First-principles data

When tetragonal RbClF (I4/mmm, #139) is calculated with PBEsol, the effective mass of electrons is 1.46 m₀.

We ran r2SCAN on tetragonal ordered Mg₀.₂₅Cd₀.₂₅Zn₀.₅Te (I4̄2m, #121) and found that its effective mass of electrons is 0.13 m₀.

When monoclinic Li₃H₃P₂ (Pm, #6) is calculated with PBEsol (remark: doubtful), the effective mass of electrons is 0.58 m₀.

We ran PBEsol on MnReGa2Si2 (Imma) (remark: doubtful: the gap is so narrow that the bands may be inverted) and found that its effective mass of electrons is 0.76 m₀.

When trigonal KNaHfF₆ (P312, #149) is calculated with r2SCAN, the effective mass of electrons is 0.63 m₀.

When rhombohedral RbIF₆ (R3̄m, #166) is calculated with r²SCAN+D3(BJ)-ATM (remark: doubtful), the effective mass of electrons is 4.05 m₀.

We ran r2SCAN on NaAlSe2 (I-42d) and found that its effective mass of electrons is 0.24 m₀.

We ran MGGAC on SrCdC2N4 (R-3m) (1 + 1 superlattice) and found that its effective mass of electrons is 0.64 m₀.

We ran HSE06 on cubic ordered In₀.₇₅Ga₀.₂₅Sb (P4̄3m, #215) (remark: doubtful: the gap is so narrow that the bands may be inverted) and found that its effective mass of electrons is 0.02 m₀.

We ran r²SCAN+rVV10 on trigonal ordered Hg₀.₂₅Cd₀.₇₅S₀.₂₅Te₀.₇₅ (P3m1, #156) (remark: doubtful: the gap is so narrow that the bands may be inverted) and found that its effective mass of electrons is 0.05 m₀.

When tetragonal Sn₂Pb₄SiO₈ (I4̄m2, #119) is calculated with PBEsol, the effective mass of electrons is 0.45 m₀.

We ran r2SCAN on trigonal ordered Sn₀.₂₅Si₀.₇₅O₂ (P3, #143) and found that its effective mass of electrons is 0.75 m₀.